Relaxed structures from a DFT study of an adlayer of Me-amd on Al/Cu-terminated η2-CuAl(001) (axes b < c < a)

They can include metastable forms and reference structures, such as a clean host or a free molecule. Learned potentials proposed many of the starting structures, and made any amorphous part.

A slab (Al72C28Cu66H63N14), relaxed in rev-vdW-DF2 with the first 96 atoms held:
243
Lattice="12.7364 0 0 -3.9308 11.6078 0 0 0 30" pbc="T T F"
Al 2.988 1.012 6
Al 9.356 1.012 6
Cu 0.957 2.48 6.026
Cu 7.325 2.48 6.026
Al 1.677 4.881 6
Al 8.045 4.881 6
Cu -0.354 6.35 6.026
Cu 6.015 6.35 6.026
Al 0.367 8.75 6
Al 6.735 8.75 6
Cu -1.664 10.219 6.026
Cu 4.704 10.219 6.026
Al 0.236 0.08 6.053
Al 6.604 0.08 6.053
Al -1.074 3.949 6.053
Al 5.294 3.949 6.053
Al -2.385 7.819 6.053
Al 3.984 7.819 6.053
Cu 3.058 3.192 7.314
Cu 9.426 3.192 7.314
Cu 1.748 7.061 7.314
Cu 8.116 7.061 7.314
Cu 0.438 10.931 7.314
Cu 6.806 10.931 7.314
Cu 5.284 1.789 7.399
Cu 11.652 1.789 7.399
Cu 3.973 5.659 7.399
Cu 10.341 5.659 7.399
Cu 2.663 9.528 7.399
Cu 9.031 9.528 7.399
Al 0.909 2.464 8.638
Al 7.277 2.464 8.638
Al -0.401 6.334 8.638
Al 5.967 6.334 8.638
Al -1.711 10.203 8.638
Al 4.657 10.203 8.638
Al 3.487 1.181 8.86
Al 9.855 1.181 8.86
Al 2.177 5.05 8.86
Al 8.545 5.05 8.86
Al 0.866 8.919 8.86
Al 7.235 8.919 8.86
Al 4.754 3.767 9.083
Al 11.123 3.767 9.083
Al 3.444 7.636 9.083
Al 9.812 7.636 9.083
Al 2.134 11.505 9.083
Al 8.502 11.505 9.083
Cu 1.69 0.572 10.321
Cu 8.059 0.572 10.321
Cu 0.38 4.442 10.321
Cu 6.748 4.442 10.321
Cu -0.93 8.311 10.321
Cu 5.438 8.311 10.321
Cu 2.605 3.039 10.406
Cu 8.974 3.039 10.406
Cu 1.295 6.908 10.406
Cu 7.663 6.908 10.406
Cu -0.015 10.777 10.406
Cu 6.353 10.777 10.406
Al 3.986 1.35 11.72
Al 10.354 1.35 11.72
Al 0.37 2.282 11.668
Al 6.738 2.282 11.668
Cu 4.707 3.75 11.694
Cu 11.075 3.75 11.694
Al 2.676 5.219 11.72
Al 9.044 5.219 11.72
Al -0.941 6.151 11.668
Al 5.427 6.151 11.668
Cu 3.397 7.62 11.694
Cu 9.765 7.62 11.694
Al 1.366 9.088 11.72
Al 7.734 9.088 11.72
Al -2.251 10.02 11.668
Al 4.117 10.02 11.668
Cu 2.086 11.489 11.694
Cu 8.455 11.489 11.694
Cu 1.75 0.593 12.982
Cu 8.119 0.593 12.982
Cu 0.44 4.462 12.982
Cu 6.808 4.462 12.982
Cu -0.87 8.331 12.982
Cu 5.498 8.331 12.982
Cu 2.666 3.059 13.067
Cu 9.034 3.059 13.067
Cu 1.355 6.928 13.067
Cu 7.723 6.928 13.067
Cu 0.045 10.798 13.067
Cu 6.413 10.798 13.067
Al 4.659 3.734 14.305
Al 11.028 3.734 14.305
Al 3.349 7.604 14.305
Al 9.717 7.604 14.305
Al 2.039 11.473 14.305
Al 8.407 11.473 14.305
Al -0.477 6.265 14.497
Al -1.787 10.181 14.535
Al 3.512 1.194 14.618
Al 7.191 2.475 14.647
Al 5.907 6.265 14.624
Al 0.868 8.914 14.649
Al 4.622 10.191 14.577
Al 9.793 1.156 14.653
Al 8.487 5.04 14.746
Al 2.168 5.115 14.699
Al 1.064 2.515 14.815
Al 7.16 8.858 14.815
Cu 11.745 1.848 15.923
Cu -1.325 8.15 15.991
Cu 9.186 9.489 15.99
Cu 5.347 1.847 16.144
Cu 10.521 5.75 16.067
Cu 2.896 9.521 16.09
Cu 1.224 0.314 16.183
Cu 7.51 0.384 16.17
Cu -0.171 4.215 16.221
Cu 4.142 5.665 16.226
Cu 5.005 8.124 16.23
Cu 6.274 4.297 16.359
Al -0.392 11.063 16.724
Cu 2.905 1.942 16.918
Al 10.16 3.464 16.912
Al 7.683 11.266 16.942
Cu 2.121 4.342 16.98
Cu 9.633 1.078 17.076
Cu 0.748 8.894 17.062
Cu 8.407 5.08 17.223
Al 0.128 6.446 17.265
Cu 7.171 8.968 17.329
Al 2.696 7.288 17.398
Al 7.541 2.509 17.56
Al 6.484 6.594 17.555
Al 9.329 7.384 17.602
Al 4.917 10.307 17.556
Al 0.575 2.107 17.877
Al 4.395 3.667 17.974
Al 2.045 10.852 18.059
H -2.188 9.65 18.338
H -0.725 8.796 18.811
H 10.64 2.312 19.007
H 3.466 1.158 19.144
H 2.074 4.248 19.057
H -1.528 5.159 19.085
C -1.763 9.024 19.14
H 8.853 10.695 19.149
N 5.524 0.76 19.193
N 0.291 6.191 19.172
N 2.473 6.979 19.322
N -2.549 7.814 19.282
N 7.472 9.12 19.293
H 10.253 0.003 19.406
N 6.57 7.009 19.439
N 7.322 2.198 19.462
N 4.576 10.485 19.48
H 2.127 2.565 19.64
H -0.121 4.207 19.64
H 4.411 7.699 19.598
H -0.102 11.134 19.65
C 4.181 0.562 19.739
N -0.155 1.895 19.705
H 5.944 5.045 19.715
C -0.616 5.186 19.694
H 8.715 3.739 19.768
N 2.398 9.872 19.805
C 2.439 3.593 19.871
C 1.395 6.441 19.89
C 8.337 10.1 19.919
C 6.396 1.41 19.993
C 11.211 2.328 19.951
N 3.886 3.698 19.985
C 7.06 8.102 20.032
H 0.576 8.913 20.044
H -1.731 9.655 20.035
C 3.66 7.12 20.143
C 5.568 11.308 20.14
C 6.418 5.85 20.282
C 3.598 10.076 20.309
C 8.141 3.01 20.36
H 11.1 3.33 20.388
H 4.075 6.127 20.351
H 9.028 0.61 20.531
C 10.168 7.201 20.503
H 9.108 9.62 20.529
H 10.702 1.637 20.625
H 7.406 5.512 20.608
H 7.828 10.821 20.569
H -0.93 5.373 20.725
N 9.462 6.12 20.701
C 1.349 9.372 20.665
N 1.448 0.551 20.752
H 4.088 0.877 20.784
C 0.417 1.336 20.836
H 1.909 3.902 20.771
H 8.849 2.425 20.966
H 7.46 3.557 21.026
H 6.07 10.791 20.967
H 3.468 7.618 21.103
H 5.799 6.037 21.163
C 4.284 3.618 21.314
H -0.906 8.391 21.311
H 0.881 10.173 21.264
C 1.407 6.117 21.376
H 1.713 8.615 21.366
C 6.351 1.153 21.483
C 7.132 8.169 21.542
H 0.788 5.25 21.615
C -1.758 7.798 21.646
H 6.086 0.107 21.659
N 5.482 3.915 21.715
H 2.419 5.922 21.743
H -1.224 10.798 21.716
C 3.914 9.933 21.787
H 2.546 2.438 21.929
H 7.966 7.568 21.926
H 7.259 9.199 21.893
H 4.769 9.261 21.925
H 7.317 1.369 21.956
H 5.611 1.773 21.986
C 9.502 5.517 22.015
H 0.994 6.959 21.951
H 6.219 7.753 21.991
C -2.038 11.494 21.962
H 8.757 4.713 22.076
C -0.203 1.68 22.187
H -0.686 2.666 22.19
H 4.194 10.9 22.223
H 10.485 5.05 22.255
H -1.381 7.004 22.302
H -2.394 8.449 22.27
C 3.278 3.126 22.357
H 3.068 9.55 22.365
H -2.843 10.897 22.437
H 11.77 0.939 22.485
H 2.285 0.562 22.747
H 2.731 3.95 22.845
H 9.283 6.212 22.854
H 0.567 1.672 22.968
C 5.775 4.009 23.124
H 3.819 2.598 23.156
H 6.74 4.529 23.25
H 5.883 3.025 23.634
H 5.022 4.578 23.704

A slab (Al72C28Cu66H63N14), relaxed in rev-vdW-DF2 with the first 96 atoms held:
243
Lattice="12.7364 0 0 -3.9308 11.6078 0 0 0 30" pbc="T T F"
Al 2.988 1.012 6
Al 9.356 1.012 6
Cu 0.957 2.48 6.026
Cu 7.325 2.48 6.026
Al 1.677 4.881 6
Al 8.045 4.881 6
Cu -0.354 6.35 6.026
Cu 6.015 6.35 6.026
Al 0.367 8.75 6
Al 6.735 8.75 6
Cu -1.664 10.219 6.026
Cu 4.704 10.219 6.026
Al 0.236 0.08 6.053
Al 6.604 0.08 6.053
Al -1.074 3.949 6.053
Al 5.294 3.949 6.053
Al -2.385 7.819 6.053
Al 3.984 7.819 6.053
Cu 3.058 3.192 7.314
Cu 9.426 3.192 7.314
Cu 1.748 7.061 7.314
Cu 8.116 7.061 7.314
Cu 0.438 10.931 7.314
Cu 6.806 10.931 7.314
Cu 5.284 1.789 7.399
Cu 11.652 1.789 7.399
Cu 3.973 5.659 7.399
Cu 10.341 5.659 7.399
Cu 2.663 9.528 7.399
Cu 9.031 9.528 7.399
Al 0.909 2.464 8.638
Al 7.277 2.464 8.638
Al -0.401 6.334 8.638
Al 5.967 6.334 8.638
Al -1.711 10.203 8.638
Al 4.657 10.203 8.638
Al 3.487 1.181 8.86
Al 9.855 1.181 8.86
Al 2.177 5.05 8.86
Al 8.545 5.05 8.86
Al 0.866 8.919 8.86
Al 7.235 8.919 8.86
Al 4.754 3.767 9.083
Al 11.123 3.767 9.083
Al 3.444 7.636 9.083
Al 9.812 7.636 9.083
Al 2.134 11.505 9.083
Al 8.502 11.505 9.083
Cu 1.69 0.572 10.321
Cu 8.059 0.572 10.321
Cu 0.38 4.442 10.321
Cu 6.748 4.442 10.321
Cu -0.93 8.311 10.321
Cu 5.438 8.311 10.321
Cu 2.605 3.039 10.406
Cu 8.974 3.039 10.406
Cu 1.295 6.908 10.406
Cu 7.663 6.908 10.406
Cu -0.015 10.777 10.406
Cu 6.353 10.777 10.406
Al 3.986 1.35 11.72
Al 10.354 1.35 11.72
Al 0.37 2.282 11.668
Al 6.738 2.282 11.668
Cu 4.707 3.75 11.694
Cu 11.075 3.75 11.694
Al 2.676 5.219 11.72
Al 9.044 5.219 11.72
Al -0.941 6.151 11.668
Al 5.427 6.151 11.668
Cu 3.397 7.62 11.694
Cu 9.765 7.62 11.694
Al 1.366 9.088 11.72
Al 7.734 9.088 11.72
Al -2.251 10.02 11.668
Al 4.117 10.02 11.668
Cu 2.086 11.489 11.694
Cu 8.455 11.489 11.694
Cu 1.75 0.593 12.982
Cu 8.119 0.593 12.982
Cu 0.44 4.462 12.982
Cu 6.808 4.462 12.982
Cu -0.87 8.331 12.982
Cu 5.498 8.331 12.982
Cu 2.666 3.059 13.067
Cu 9.034 3.059 13.067
Cu 1.355 6.928 13.067
Cu 7.723 6.928 13.067
Cu 0.045 10.798 13.067
Cu 6.413 10.798 13.067
Al 4.659 3.734 14.305
Al 11.028 3.734 14.305
Al 3.349 7.604 14.305
Al 9.717 7.604 14.305
Al 2.039 11.473 14.305
Al 8.407 11.473 14.305
Al -0.473 6.268 14.507
Al 3.504 1.21 14.611
Al 9.805 1.163 14.635
Al 5.89 6.263 14.571
Al -1.769 10.189 14.571
Al 4.616 10.197 14.564
Al 7.199 2.463 14.657
Al 8.5 5.044 14.718
Al 2.175 5.111 14.668
Al 0.864 8.908 14.666
Al 1.05 2.534 14.815
Al 7.157 8.85 14.845
Cu 11.751 1.832 15.931
Cu -1.315 8.153 16.012
Cu 9.179 9.479 16.007
Cu 10.521 5.762 16.077
Cu 2.887 9.54 16.075
Cu 1.227 0.335 16.193
Cu 7.502 0.389 16.197
Cu 5.331 1.829 16.163
Cu 4.138 5.686 16.171
Cu 5.004 8.148 16.18
Cu -0.192 4.229 16.252
Cu 6.259 4.244 16.315
Al -0.362 11.158 16.734
Cu 2.872 2.055 16.896
Al 10.18 3.465 16.926
Cu 9.637 1.102 17.035
Cu 2.077 4.471 16.979
Al 7.686 11.222 16.958
Cu 0.74 8.983 17.092
Cu 8.414 5.055 17.162
Al 0.158 6.503 17.282
Al 6.42 6.529 17.382
Al 2.726 7.34 17.36
Cu 7.183 8.909 17.433
Al 4.963 10.29 17.498
Al 7.533 2.488 17.611
Al 9.336 7.405 17.618
Al 0.543 2.098 17.898
Al 4.301 3.84 17.998
Al 2.072 10.976 18.051
H -2.335 9.774 18.345
H 3.391 1.114 18.965
H -0.821 9.11 18.959
H 10.762 2.748 19.058
H 1.872 4.185 19.069
H -1.477 5.359 19.159
N 0.385 6.319 19.195
C -1.907 9.203 19.184
N 5.434 0.815 19.282
H 9.272 0.988 19.337
H 7.793 4.914 19.337
N 6.541 6.56 19.272
N 2.58 7.085 19.28
N -2.557 7.907 19.275
N 7.308 8.732 19.434
N 4.767 10.61 19.418
N 7.3 2.17 19.547
H 4.456 7.962 19.503
H 6.696 11.476 19.461
H 2.153 2.521 19.65
H -0.096 4.352 19.645
H 6.066 4.522 19.583
C 4.057 0.642 19.713
N -0.167 1.93 19.738
C -0.544 5.348 19.737
H 8.411 10.497 19.72
C 9.609 0.048 19.81
C 6.85 5.259 19.804
N 2.58 10.045 19.78
H -0.184 11.198 19.761
C 2.318 3.583 19.884
C 1.517 6.556 19.882
C 11.272 2.53 20.009
H 8.935 3.413 19.989
N 3.734 3.914 20.012
C 6.903 7.618 20.02
C 6.252 1.52 20.067
C 3.794 7.284 20.053
H 0.75 9.109 20.106
H -2.05 9.825 20.074
H 4.321 6.335 20.208
C 7.929 9.709 20.313
C 3.773 10.313 20.275
C 8.19 2.809 20.516
C 10.17 7.306 20.5
H 10.635 1.847 20.566
H 11.296 3.464 20.587
H 3.845 1.125 20.669
N 9.433 6.251 20.711
C 1.549 9.583 20.689
N 1.371 0.503 20.762
H 1.737 3.815 20.781
H -0.813 5.526 20.784
H 9.632 0.21 20.898
C 0.362 1.313 20.858
H 6.996 5.283 20.881
H 8.713 9.236 20.922
H 3.598 7.719 21.04
H 7.226 10.182 21.02
H 8.712 2.08 21.155
H 7.63 3.475 21.181
H -0.85 8.462 21.216
H 1.109 10.411 21.273
C 4.057 3.974 21.365
C 1.582 6.246 21.367
H 1.931 8.85 21.408
C 6.73 7.58 21.52
C 6.075 1.56 21.567
H 0.917 5.426 21.646
C -1.687 7.876 21.605
H 2.6 5.984 21.675
H -1.248 10.793 21.718
H 2.69 2.316 21.847
N 4.969 4.766 21.849
H 6.131 6.71 21.802
H 6.192 8.488 21.83
C 4.015 10.251 21.77
H 5.284 0.889 21.913
H 5.868 2.579 21.915
H 7.017 1.259 22.044
C 9.469 5.648 22.021
H 1.261 7.121 21.952
H 5.032 10.544 22.047
C -2.097 11.447 21.966
H 8.623 4.954 22.134
H 7.685 7.572 22.062
H 3.877 9.218 22.119
C -0.274 1.629 22.207
H 10.39 5.045 22.195
H -1.279 7.064 22.221
H -0.644 2.66 22.272
C 3.247 3.116 22.339
H -2.267 8.524 22.283
H 3.299 10.865 22.332
H 11.605 0.962 22.409
H -2.875 10.808 22.428
H 2.191 0.524 22.762
H 2.529 3.735 22.905
H 9.403 6.363 22.866
H 0.448 1.476 23.017
H 3.918 2.669 23.086
C 5.215 4.768 23.276
H 6.003 5.502 23.507
H 5.565 3.793 23.679
H 4.324 5.048 23.873

A slab (Al72C28Cu66H63N14), relaxed in rev-vdW-DF2 with the first 96 atoms held:
243
Lattice="12.7364 0 0 -3.9308 11.6078 0 0 0 30" pbc="T T F"
Al 2.988 1.012 6
Al 9.356 1.012 6
Cu 0.957 2.48 6.026
Cu 7.325 2.48 6.026
Al 1.677 4.881 6
Al 8.045 4.881 6
Cu -0.354 6.35 6.026
Cu 6.015 6.35 6.026
Al 0.367 8.75 6
Al 6.735 8.75 6
Cu -1.664 10.219 6.026
Cu 4.704 10.219 6.026
Al 0.236 0.08 6.053
Al 6.604 0.08 6.053
Al -1.074 3.949 6.053
Al 5.294 3.949 6.053
Al -2.385 7.819 6.053
Al 3.984 7.819 6.053
Cu 3.058 3.192 7.314
Cu 9.426 3.192 7.314
Cu 1.748 7.061 7.314
Cu 8.116 7.061 7.314
Cu 0.438 10.931 7.314
Cu 6.806 10.931 7.314
Cu 5.284 1.789 7.399
Cu 11.652 1.789 7.399
Cu 3.973 5.659 7.399
Cu 10.341 5.659 7.399
Cu 2.663 9.528 7.399
Cu 9.031 9.528 7.399
Al 0.909 2.464 8.638
Al 7.277 2.464 8.638
Al -0.401 6.334 8.638
Al 5.967 6.334 8.638
Al -1.711 10.203 8.638
Al 4.657 10.203 8.638
Al 3.487 1.181 8.86
Al 9.855 1.181 8.86
Al 2.177 5.05 8.86
Al 8.545 5.05 8.86
Al 0.866 8.919 8.86
Al 7.235 8.919 8.86
Al 4.754 3.767 9.083
Al 11.123 3.767 9.083
Al 3.444 7.636 9.083
Al 9.812 7.636 9.083
Al 2.134 11.505 9.083
Al 8.502 11.505 9.083
Cu 1.69 0.572 10.321
Cu 8.059 0.572 10.321
Cu 0.38 4.442 10.321
Cu 6.748 4.442 10.321
Cu -0.93 8.311 10.321
Cu 5.438 8.311 10.321
Cu 2.605 3.039 10.406
Cu 8.974 3.039 10.406
Cu 1.295 6.908 10.406
Cu 7.663 6.908 10.406
Cu -0.015 10.777 10.406
Cu 6.353 10.777 10.406
Al 3.986 1.35 11.72
Al 10.354 1.35 11.72
Al 0.37 2.282 11.668
Al 6.738 2.282 11.668
Cu 4.707 3.75 11.694
Cu 11.075 3.75 11.694
Al 2.676 5.219 11.72
Al 9.044 5.219 11.72
Al -0.941 6.151 11.668
Al 5.427 6.151 11.668
Cu 3.397 7.62 11.694
Cu 9.765 7.62 11.694
Al 1.366 9.088 11.72
Al 7.734 9.088 11.72
Al -2.251 10.02 11.668
Al 4.117 10.02 11.668
Cu 2.086 11.489 11.694
Cu 8.455 11.489 11.694
Cu 1.75 0.593 12.982
Cu 8.119 0.593 12.982
Cu 0.44 4.462 12.982
Cu 6.808 4.462 12.982
Cu -0.87 8.331 12.982
Cu 5.498 8.331 12.982
Cu 2.666 3.059 13.067
Cu 9.034 3.059 13.067
Cu 1.355 6.928 13.067
Cu 7.723 6.928 13.067
Cu 0.045 10.798 13.067
Cu 6.413 10.798 13.067
Al 4.659 3.734 14.305
Al 11.028 3.734 14.305
Al 3.349 7.604 14.305
Al 9.717 7.604 14.305
Al 2.039 11.473 14.305
Al 8.407 11.473 14.305
Al 0.893 2.469 14.586
Al -0.443 6.304 14.584
Al 5.919 6.341 14.58
Al 4.593 10.193 14.572
Al 3.406 1.147 14.711
Al 9.834 1.161 14.662
Al 7.352 2.477 14.712
Al 2.158 5.043 14.733
Al 8.512 5.08 14.706
Al 7.214 8.929 14.665
Al -1.711 10.193 14.685
Al 0.772 8.86 14.846
Cu 11.801 1.809 15.962
Cu 5.345 1.886 15.953
Cu 10.539 5.564 16.046
Cu 6.331 4.317 16.142
Cu 4.163 5.74 16.127
Cu 4.912 8.179 16.138
Cu 9.194 9.517 16.084
Cu 2.763 9.579 16.054
Cu 1.151 0.394 16.207
Cu 7.492 0.363 16.186
Cu 0.009 4.34 16.187
Cu -1.463 8.066 16.255
Cu 8.667 4.04 16.927
Al 7.51 11.203 16.937
Al 1.182 11.287 16.957
Cu 9.472 1.38 17.076
Al 8.808 6.846 17.14
Cu 7.078 8.734 17.078
Cu 3.22 1.161 17.2
Cu 2.116 5.095 17.209
Al 4.172 3.531 17.404
Cu 0.574 8.972 17.352
Al 1.209 2.633 17.518
Al 6.16 6.443 17.511
Al 4.943 10.298 17.461
Al 10.905 3.361 17.569
Al 0.166 6.545 17.569
Al 2.9 7.678 17.644
Al 7.096 2.342 17.679
Al -1.685 10.488 17.954
H 9.641 8.366 18.734
H 10.835 5.523 18.774
N 8.838 6.003 18.954
N 4.682 3.726 19.277
N 0.42 9.052 19.335
H 8.233 9.247 19.329
N 0.729 2.466 19.391
N 11.162 2.844 19.428
H 4.087 5.705 19.371
N 6.602 6.314 19.384
N 4.802 10.098 19.372
H 1.879 10.517 19.41
H 6.517 11.307 19.449
N 6.439 2.234 19.488
N -0.004 6.786 19.499
N 3.251 8.325 19.523
H 2.811 2.446 19.576
H 2.778 4.566 19.585
C 10.123 5.804 19.555
C 9.283 8.979 19.572
H 7.575 0.501 19.709
H 9.115 3.224 19.674
N -2.55 10.116 19.699
H 0.058 4.73 19.791
C 7.827 6.051 19.822
H 4.98 7.456 19.821
C 3.835 4.754 19.851
C 0.951 10.258 19.947
H 0.256 11.11 19.898
C -0.443 2.443 20.026
H 2.224 6.585 19.976
H -2.249 6.737 20.002
C 5.516 3.04 20.052
C 0.057 8.01 20.068
C 3.982 9.304 20.084
C 5.848 10.774 20.142
C 1.931 2.308 20.215
C 9.939 2.753 20.225
C 7.02 1.202 20.345
H 10.117 5.031 20.32
H 9.656 1.709 20.396
C 0.043 5.638 20.4
C 5.801 7.024 20.371
C 2.708 7.395 20.516
H 9.285 8.338 20.464
H 2.041 1.297 20.623
H 6.446 10.045 20.712
H 6.381 7.841 20.831
H 6.241 0.636 20.878
H 3.917 4.878 20.938
H 5.453 11.511 20.857
H 1.966 3.052 21.027
H 0.96 5.636 21.016
H 1.212 10.123 21.009
C -2.405 10.537 21.009
H 7.712 1.609 21.1
H -0.802 5.58 21.104
H 10.039 3.243 21.209
H 5.419 6.404 21.192
H 3.474 6.977 21.186
H 1.968 7.869 21.164
C 8.071 5.862 21.305
N -1.375 11.233 21.379
C -0.496 2.016 21.474
H 8.384 4.821 21.487
C -0.313 8.131 21.531
C 5.417 3.1 21.556
H -1.364 7.814 21.647
C 3.978 9.446 21.586
H 8.276 9.988 21.558
H 11.37 1.376 21.665
H 8.893 6.502 21.664
H 0.403 1.468 21.76
H 4.63 2.404 21.898
H 7.193 6.072 21.93
H -0.241 9.161 21.886
H 4.262 10.454 21.901
H 6.354 2.794 22.034
H 5.153 4.096 21.951
H 2.99 9.231 22.008
C 9.259 10.142 22.016
H -0.584 2.894 22.137
H 4.677 8.725 22.068
H 0.281 7.471 22.18
H 9.524 9.21 22.545
H 2.542 4.342 22.736
C 2.721 0.01 22.764
H -3.577 10.919 22.785
H 3.736 0.418 22.899
H 2.019 0.803 23.098
N 4.055 5.734 23.082
C 2.834 5.091 23.494
N 5.707 7.271 23.496
H -1.321 10.778 23.477
H 1.965 5.784 23.601
C 4.596 6.653 23.892
H 7.24 8.625 23.872
C 6.327 8.246 24.361
H 2.905 4.546 24.46
H 5.693 9.137 24.576
H 2.878 7.322 25.038
C 3.91 6.975 25.215
H 6.642 7.844 25.348
H 3.829 6.074 25.843
H 4.431 7.745 25.793

A slab (Al72C28Cu66H63N14), relaxed in rev-vdW-DF2 with the first 96 atoms held:
243
Lattice="12.7364 0 0 -3.9308 11.6078 0 0 0 30" pbc="T T F"
Al 2.988 1.012 6
Al 9.356 1.012 6
Cu 0.957 2.48 6.026
Cu 7.325 2.48 6.026
Al 1.677 4.881 6
Al 8.045 4.881 6
Cu -0.354 6.35 6.026
Cu 6.015 6.35 6.026
Al 0.367 8.75 6
Al 6.735 8.75 6
Cu -1.664 10.219 6.026
Cu 4.704 10.219 6.026
Al 0.236 0.08 6.053
Al 6.604 0.08 6.053
Al -1.074 3.949 6.053
Al 5.294 3.949 6.053
Al -2.385 7.819 6.053
Al 3.984 7.819 6.053
Cu 3.058 3.192 7.314
Cu 9.426 3.192 7.314
Cu 1.748 7.061 7.314
Cu 8.116 7.061 7.314
Cu 0.438 10.931 7.314
Cu 6.806 10.931 7.314
Cu 5.284 1.789 7.399
Cu 11.652 1.789 7.399
Cu 3.973 5.659 7.399
Cu 10.341 5.659 7.399
Cu 2.663 9.528 7.399
Cu 9.031 9.528 7.399
Al 0.909 2.464 8.638
Al 7.277 2.464 8.638
Al -0.401 6.334 8.638
Al 5.967 6.334 8.638
Al -1.711 10.203 8.638
Al 4.657 10.203 8.638
Al 3.487 1.181 8.86
Al 9.855 1.181 8.86
Al 2.177 5.05 8.86
Al 8.545 5.05 8.86
Al 0.866 8.919 8.86
Al 7.235 8.919 8.86
Al 4.754 3.767 9.083
Al 11.123 3.767 9.083
Al 3.444 7.636 9.083
Al 9.812 7.636 9.083
Al 2.134 11.505 9.083
Al 8.502 11.505 9.083
Cu 1.69 0.572 10.321
Cu 8.059 0.572 10.321
Cu 0.38 4.442 10.321
Cu 6.748 4.442 10.321
Cu -0.93 8.311 10.321
Cu 5.438 8.311 10.321
Cu 2.605 3.039 10.406
Cu 8.974 3.039 10.406
Cu 1.295 6.908 10.406
Cu 7.663 6.908 10.406
Cu -0.015 10.777 10.406
Cu 6.353 10.777 10.406
Al 3.986 1.35 11.72
Al 10.354 1.35 11.72
Al 0.37 2.282 11.668
Al 6.738 2.282 11.668
Cu 4.707 3.75 11.694
Cu 11.075 3.75 11.694
Al 2.676 5.219 11.72
Al 9.044 5.219 11.72
Al -0.941 6.151 11.668
Al 5.427 6.151 11.668
Cu 3.397 7.62 11.694
Cu 9.765 7.62 11.694
Al 1.366 9.088 11.72
Al 7.734 9.088 11.72
Al -2.251 10.02 11.668
Al 4.117 10.02 11.668
Cu 2.086 11.489 11.694
Cu 8.455 11.489 11.694
Cu 1.75 0.593 12.982
Cu 8.119 0.593 12.982
Cu 0.44 4.462 12.982
Cu 6.808 4.462 12.982
Cu -0.87 8.331 12.982
Cu 5.498 8.331 12.982
Cu 2.666 3.059 13.067
Cu 9.034 3.059 13.067
Cu 1.355 6.928 13.067
Cu 7.723 6.928 13.067
Cu 0.045 10.798 13.067
Cu 6.413 10.798 13.067
Al 4.659 3.734 14.305
Al 11.028 3.734 14.305
Al 3.349 7.604 14.305
Al 9.717 7.604 14.305
Al 2.039 11.473 14.305
Al 8.407 11.473 14.305
Al -0.466 6.271 14.521
Al -1.796 10.17 14.525
Al 3.514 1.189 14.613
Al 9.79 1.15 14.644
Al 5.903 6.268 14.625
Al 4.62 10.195 14.591
Al 7.196 2.477 14.651
Al 8.485 5.048 14.749
Al 2.177 5.111 14.686
Al 0.864 8.913 14.66
Al 1.049 2.521 14.796
Al 7.159 8.86 14.82
Cu 11.732 1.849 15.896
Cu -1.329 8.148 16.016
Cu 9.186 9.495 16
Cu 5.348 1.854 16.137
Cu 10.522 5.752 16.094
Cu 2.891 9.518 16.107
Cu 1.23 0.323 16.163
Cu 7.486 0.379 16.189
Cu -0.189 4.219 16.234
Cu 4.135 5.673 16.224
Cu 4.999 8.137 16.239
Cu 6.266 4.301 16.366
Al -0.407 11.033 16.709
Al 10.085 3.438 16.841
Cu 2.922 1.952 16.894
Al 7.691 11.284 16.95
Cu 2.104 4.367 16.979
Cu 9.62 1.061 17.063
Cu 0.749 8.872 17.078
Cu 8.398 5.093 17.23
Al 0.121 6.42 17.341
Cu 7.165 8.983 17.333
Al 2.696 7.281 17.424
Al 6.485 6.604 17.54
Al 7.514 2.497 17.582
Al 9.335 7.395 17.623
Al 4.908 10.325 17.592
Al 0.609 2.174 17.792
Al 4.374 3.681 17.978
Al 2.01 10.884 18.061
H -2.205 9.703 18.384
H 11.095 3.398 18.814
H -0.744 8.83 18.827
H 2.04 4.285 19.015
H 3.379 1.16 19.105
N 5.442 0.789 19.201
C -1.774 9.062 19.172
H 8.785 10.737 19.164
H 10.356 1.876 19.309
H -1.528 5.288 19.312
N 0.328 6.234 19.264
N -2.564 7.853 19.311
N 7.454 9.119 19.299
N 2.517 7.013 19.357
N 6.572 7.001 19.424
N -0.26 2.013 19.543
N 7.269 2.188 19.485
N 4.586 10.542 19.521
H 6.392 11.573 19.481
C 11.148 2.597 19.567
H 4.455 7.737 19.581
C 4.091 0.587 19.726
H 2.049 2.62 19.678
H 5.874 5.06 19.703
H -0.176 11.152 19.658
H 8.668 3.717 19.8
N 2.398 9.932 19.814
C 2.39 3.651 19.851
C -0.613 5.341 19.909
C 8.316 10.098 19.93
C 6.31 1.43 20.01
N 3.84 3.727 19.971
H -0.164 4.342 19.996
C 1.44 6.509 19.958
C 7.043 8.094 20.029
H 0.59 8.941 20.039
H -1.722 9.679 20.077
C 3.706 7.195 20.164
C 5.609 11.314 20.199
C 6.421 5.831 20.251
C 3.589 10.154 20.336
C 8.091 2.989 20.39
H 4.119 6.217 20.436
H 10.892 3.086 20.515
H 7.414 5.45 20.504
C 10.111 7.267 20.545
H 9.121 9.617 20.488
H 9.118 0.64 20.595
H 7.819 10.774 20.632
N 1.261 0.728 20.736
C 0.156 1.414 20.713
H 1.872 4.021 20.735
N 9.417 6.178 20.731
C 1.344 9.424 20.666
H 3.972 0.928 20.76
H -0.902 5.673 20.91
H 8.8 2.396 20.99
H 6.066 10.763 21.03
H 7.417 3.537 21.06
H 3.519 7.758 21.087
H 5.872 6.025 21.175
H 0.846 10.222 21.245
C 4.223 3.653 21.304
H -0.913 8.359 21.366
H 1.711 8.684 21.382
C 6.233 1.186 21.501
C 1.441 6.244 21.457
C 7.067 8.159 21.542
H 6.038 0.124 21.671
N 5.423 3.932 21.713
H 0.969 5.288 21.703
C -1.854 7.907 21.694
H 10.996 1.321 21.815
C 3.874 10.043 21.824
H -1.357 11.088 21.776
H 2.425 2.546 21.918
H 2.448 6.236 21.881
H 6.095 7.839 21.946
H 7.279 9.173 21.899
C 1.65 0.052 21.957
H 7.16 1.471 22.011
C 12.041 1.628 21.959
H 5.427 1.743 21.974
C 9.433 5.562 22.039
H 0.849 7.011 21.977
H 7.816 7.48 21.964
H 4.718 9.364 22
H 8.69 4.754 22.075
H -0.713 2.697 22.232
H -2.45 8.701 22.175
H 4.16 11.017 22.241
C 3.2 3.187 22.344
H 10.415 5.097 22.286
H -3.04 10.933 22.309
H 3.012 9.686 22.395
H -1.622 7.168 22.468
H 1.861 0.726 22.811
H -0.296 1.073 22.813
H 2.709 4.033 22.854
H 9.195 6.242 22.884
H 3.72 2.618 23.128
C 5.705 4.014 23.126
H 6.687 4.497 23.263
H 5.769 3.027 23.635
H 4.967 4.61 23.698
